Calculated properties

Task: estimate the PBE+D3(BJ) result for a sheet of 1T-SnSe2 (space group P-3m1) (1 layer).
Answer: E_vac − E_CBM 5.20 eV
In experiments on SnSe2 (P-3m1), the electron affinity is 5.18 eV (n-type).

Task: estimate the PBE+D3 result for BiSbTe3 (space group P2/m).
Answer: average electron effective mass 0.10 m_e

Task: estimate the r2SCAN result for ordered InTe0.5Se0.5 (space group P4/mmm).
Answer: ΔE_f -0.45 eV atom⁻¹

Q: What does SevenNet-0 (machine-learned potential) give for Nb2TaLi6O6 (space group P-31m)?
A: The volume per atom is 9.3 Å^3/atom.

Q: What does PBEsol give for a (110) film of Ni (about 7 Å thick)?
A: The net spin moment is 0.68 μB/atom.

Task: estimate the PBE result for the (100) surface of HfSnO4 (space group Cmmm) (13.7 Å film).
Answer: E_vac − E_CBM 6.10 eV

Q: What does PBEsol give for AlMg2B6 (space group Cmmm)?
A: The volume per atom is 9.1 Å^3/atom.

Task: estimate the revPBE result for AlGaInAs3 (space group P3m1) (remark: without LO-TO splitting).
Answer: highest phonon wavenumber at q = 0 (without LO–TO splitting) 343 1/cm